r²SCAN gives orthorhombic TaZnAl4 intermetallic (space group Pmmm) a formation energy of -0.13 eV/atom. r²SCAN predicts that YAg2Au8 (space group C2/m) has a formation energy of -0.30 eV/atom. r2SCAN+rVV10 predicts that trigonal sodium thallium chloride Na3TlCl6 (space group P-31c) has a formation energy of -1.67 eV/atom. r2SCAN+rVV10 predicts that Na2AgCeCl8 (space group P-1) has a formation energy of -1.77 eV/atom.